Formula	System	Functional	Remark	Result
W substituting for one Ni atom at a depth of 4.3 Å in Al-terminated NiAl(100)	-	rev-vdW-DF2	this method missed its lab check on pure metals; the clean slab may be magnetic	incorporation energy of W in place of Ni with respect to crystalline W and ferromagnetic crystalline Ni 2.60 eV
TiN(100) with one Ti at 2.2 Å depth replaced by In	-	BEEF-vdW on rescaled rev-vdW-DF2 geometries	the same calculation in rev-vdW-DF2 missed its lab check on pure metals	substitution energy E_sub with InH3 gas minus 3/2 H2 as the In reservoir and solid Ti as the Ti reservoir 4.21 eV; solute segregation energy (zero at the corresponding site 4.2 Å deep, negative where this site is more stable) 0.20 eV
Cu-site Y in amorphous Cu50Ta50	mean of the per-site values	DFT (r2SCAN)	not checked against measurements; a learned potential made the glass; only 2 sites gave a value	substitution energy relative to bulk Y and bulk Cu 1.60 eV
Li on Ta's site in amorphous Ir45Ta55	mean over sites	RPBE on r2SCAN geometries	not checked against measurements; a learned potential made the glass; only 2 sites gave a value	substitution energy relative to bulk Li and bulk Ta 0.81 eV
substitutional Pd on one Al site 5.4 Å below the Al-terminated Al3Ti(110) surface	-	RPBE on rescaled rev-vdW-DF2 geometries	the same calculation in rev-vdW-DF2 missed its lab check on pure metals	reaction energy ΔE for host + Pd(s) → Pd-substituted host + Al(s) -0.21 eV
Co substituting for one Ru atom in the first layer of the Ru(10-10) surface	-	r2SCAN+rVV10 on rescaled rev-vdW-DF2 geometries	the same calculation in rev-vdW-DF2 missed its lab check on pure metals; its moment differs between functionals, so its structure may too	energy of substituting an atom from ferromagnetic solid cobalt for ruthenium, with the removed atom going to solid ruthenium -0.32 eV
one S atom replacing an Si atom in the topmost plane of the C54-TiSi2(131) surface terminated by both Si and Ti	cell edges a₀ < b₀ < c₀	BEEF-vdW on rescaled rev-vdW-DF2 geometries	the same calculation in rev-vdW-DF2 missed its lab check on pure metals	substitutional formation energy E_f (μ_S from gaseous H2S minus H2, μ_Si from bulk solid Si) -1.40 eV; solute segregation energy (zero at the corresponding site 4.6 Å deep, negative where this site is more stable) -1.37 eV
Ir in place of one Rh atom 0.7 Å below the stepped Rh(211) surface	-	r2SCAN+rVV10 on rescaled rev-vdW-DF2 geometries	the same calculation in rev-vdW-DF2 missed its lab check on pure metals; the slab may have a lower magnetic state	reaction energy ΔE for host + Ir(s) → Ir-substituted host + Rh(s) -0.01 eV; solute segregation energy (zero at the corresponding site 4.5 Å deep, negative where this site is more stable) 0.07 eV
Sc in place of one Cu atom 1.2 Å below the Cu(110) surface	-	r2SCAN+rVV10 on rescaled rev-vdW-DF2 geometries	the same calculation in rev-vdW-DF2 missed its lab check on pure metals	reaction energy ΔE for host + Sc(s) → Sc-substituted host + Cu(s) -0.35 eV; solute segregation energy (zero at the corresponding site 3.7 Å deep, negative where this site is more stable) -0.38 eV
one substitutional Ga in the first layer of Ni(100) in its ferromagnetic state	-	RPBE on rescaled rev-vdW-DF2 geometries	the same calculation in rev-vdW-DF2 missed its lab check on pure metals	substitutional formation energy E_f (μ_Ga from gaseous GaH3 minus 3/2 H2, μ_Ni from ferromagnetic solid Ni) -2.61 eV; solute segregation energy (zero at the corresponding site 5.2 Å deep, negative where this site is more stable) -0.51 eV
Sb in place of one Si atom 5.1 Å below the Si/Ti-terminated Ti5Si3(0001) surface	-	rev-vdW-DF2	this method missed its lab check on pure metals	substitution energy E_sub with SbH3 gas minus 3/2 H2 as the Sb reservoir and solid Si as the Si reservoir -0.47 eV
substitutional H at a site 2.4 Å below the Al(111) surface	H displaced to one side of the vacant site, energy includes forming the vacancy	RPBE on rescaled rev-vdW-DF2 geometries	the same calculation in rev-vdW-DF2 missed its lab check on pure metals	ΔE_sub for H replacing Al, gas-phase ½ H2 and solid Al references 1.17 eV; solute segregation energy (zero at the corresponding site 4.7 Å deep, negative where this site is more stable) 0.07 eV
stepped Ir(211) with one Ir atom at a depth of 2.2 Å replaced by Rh	-	RPBE on rescaled rev-vdW-DF2 geometries	the same calculation in rev-vdW-DF2 missed its lab check on pure metals	reaction energy ΔE for host + Rh(s) → Rh-substituted host + Ir(s) -0.12 eV; solute segregation energy (zero at the corresponding site 4.6 Å deep, negative where this site is more stable) -0.05 eV
Rh substituting for one Mo atom in the first layer of the Mo(111) surface	-	RPBE on rescaled rev-vdW-DF2 geometries	the same calculation in rev-vdW-DF2 missed its lab check on pure metals	reaction energy ΔE for host + Rh(s) → Rh-substituted host + Mo(s) -0.67 eV; solute segregation energy (zero at the corresponding site 5.2 Å deep, negative where this site is more stable) -1.29 eV
Rh substituting for one Zr atom at a depth of 4.3 Å in Si-terminated ZrSi2(021)	axes c < a < b	r2SCAN+rVV10 on rescaled rev-vdW-DF2 geometries	the same calculation in rev-vdW-DF2 missed its lab check on pure metals	reaction energy ΔE for host + Rh(s) → Rh-substituted host + Zr(s) 2.81 eV; solute segregation energy (zero at the corresponding site 4.6 Å deep, negative where this site is more stable) 0.17 eV
Pt at one N site 4.8 Å deep in the N-terminated ε-TaN(10-11) slab	-	rev-vdW-DF2	this method missed its lab check on pure metals	energy to substitute Pt for N, with Pt from Pt(s) and N released as gaseous NH3 minus 3/2 H2 6.90 eV
Ru-site Si in amorphous Ru80P20	mean of the per-site values	DFT (r2SCAN)	not checked against measurements; a learned potential made the glass	substitution energy relative to bulk Si and bulk Ru -1.14 eV
Zr on Mo's site in amorphous Mo2C	mean over sites	PBEsol on r2SCAN geometries	not checked against measurements; a learned potential made the glass	substitution energy relative to bulk Zr and bulk Mo -0.40 eV
Hf substituting for one Si atom at a depth of 2.1 Å in Sc-terminated ScSi(010)	axes labelled so that c < a < b, relaxed Hf sits off its lattice site	rev-vdW-DF2	this method missed its lab check on pure metals; a host atom moved far off its site	reaction energy ΔE for host + Hf(s) → Hf-substituted host + Si(s) 3.17 eV
Pt in place of one Ti atom 0.4 Å below the Si/Ti-terminated TiSi(210) surface	axes b < c < a	r2SCAN+rVV10 on rescaled rev-vdW-DF2 geometries	the same calculation in rev-vdW-DF2 missed its lab check on pure metals	reaction energy ΔE for host + Pt(s) → Pt-substituted host + Ti(s) 0.02 eV; solute segregation energy (zero at the corresponding site 5.1 Å deep, negative where this site is more stable) -1.86 eV
single Nb-for-Mo substitution 2.4 Å deep in the Si-terminated (10-11) slab of hexagonal MoSi2	-	RPBE on rescaled rev-vdW-DF2 geometries	the same calculation in rev-vdW-DF2 missed its lab check on pure metals	reaction energy ΔE for host + Nb(s) → Nb-substituted host + Mo(s) 0.05 eV; solute segregation energy (zero at the corresponding site 4.6 Å deep, negative where this site is more stable) 0.20 eV
Ta in place of one Al atom in the top plane of the Al/Ru-terminated RuAl(110) surface	-	r2SCAN+rVV10 on rescaled rev-vdW-DF2 geometries	the same calculation in rev-vdW-DF2 missed its lab check on pure metals; the slab may have a lower magnetic state	reaction energy ΔE for host + Ta(s) → Ta-substituted host + Al(s) -0.01 eV; solute segregation energy (zero at the corresponding site 4.2 Å deep, negative where this site is more stable) 0.51 eV
H in place of one Si atom 2.1 Å below the Ru/Si-terminated CsCl-type RuSi(110) surface	H sits at the side of the vacancy, whose formation is included	r2SCAN+rVV10 on rescaled rev-vdW-DF2 geometries	the same calculation in rev-vdW-DF2 missed its lab check on pure metals	ΔE_sub for H replacing Si, gas-phase ½ H2 and solid Si references 1.95 eV; solute segregation energy (zero at the corresponding site 4.2 Å deep, negative where this site is more stable) 0.12 eV
Ta-site Re in amorphous Ni50Ta50	mean of the per-site values	RPBE on r2SCAN geometries	not checked against measurements; a learned potential made the glass; only 2 sites gave a value	substitution energy relative to bulk Re and bulk Ta -0.15 eV
Ti-site Pt in amorphous Ru50Ti50	mean of the per-site values	PBEsol on r2SCAN geometries	not checked against measurements; a learned potential made the glass; only 1 site gave a value	substitution energy relative to bulk Pt and bulk Ti -0.06 eV
CoSi(100) slab with one Zr atom substituted at the Co site 3.0 Å below its Co/Si-terminated surface	-	BEEF-vdW on rescaled rev-vdW-DF2 geometries	the same calculation in rev-vdW-DF2 missed its lab check on pure metals; the clean slab may be magnetic	incorporation energy of Zr in place of Co with respect to crystalline Zr and ferromagnetic crystalline Co 1.78 eV
W-site Hf in amorphous W4N	mean of the per-site values	RPBE on r2SCAN geometries	not checked against measurements; a learned potential made the glass	substitution energy relative to bulk Hf and bulk W -0.28 eV
H substituting for one Mo atom at a depth of 0.6 Å in Si-terminated Mo3Si(110)	H displaced to one side of the vacant site, energy includes forming the vacancy	rev-vdW-DF2	this method missed its lab check on pure metals	ΔE_sub for H replacing Mo, gas-phase ½ H2 and solid Mo references 1.54 eV; solute segregation energy (zero at the corresponding site 4.1 Å deep, negative where this site is more stable) -0.55 eV
Sc filling a single Rh vacancy 3.3 Å beneath the MnP-type RhSi(011) surface with Si termination	crystal axes b, a, c in order of increasing length	BEEF-vdW on rescaled rev-vdW-DF2 geometries	the same calculation in rev-vdW-DF2 missed its lab check on pure metals	reaction energy ΔE for host + Sc(s) → Sc-substituted host + Rh(s) 0.87 eV
Ni-site Si in amorphous Ni50Zr50	mean of the per-site values	DFT (r2SCAN)	not checked against measurements; a learned potential made the glass; only 2 sites gave a value	substitution energy relative to bulk Si and bulk Ni -0.73 eV
Mg on Ta's site in amorphous Ta40W35Si25	mean over sites	DFT (r2SCAN)	not checked against measurements; a learned potential made the glass; only 2 sites gave a value	substitution energy relative to bulk Mg and bulk Ta 1.20 eV
Ru-site Ta in amorphous Ru70Ta30	mean of the per-site values	RPBE on r2SCAN geometries	not checked against measurements; a learned potential made the glass	substitution energy relative to bulk Ta and bulk Ru -0.05 eV